Simulation summary

rev-vdW-DF2 predicts that SiI2OC(CH3)(CHC(CH3)(O)) surface species on Si-terminated NiSi2(111) has a d_max(Si-I) within the adsorbate of 2.52 Å.